molybdenum thermal ALD on the Mo(110) surface by alternating MoCl5 and SiH(CH3)3 pulses, doses: 10 Pa for 2 s then 100 Pa for 10 s, with 5 s purges; a mean-field microkinetic model on r²SCAN+rVV10//rev-vdW-DF2 (worse than guessing on published processes) (remark: this model missed its lab check; saturation is unsure, as dense layers rebuild the surface; no growth of Mo, with solid C favoured; that may be false, as this functional puts deposition too far uphill); net GPC (Mo, 200 °C) 0.00 atoms/nm²; net GPC (Mo, 300 °C) 0.00 atoms/nm²; net GPC (Mo, 400 °C) 0.00 atoms/nm²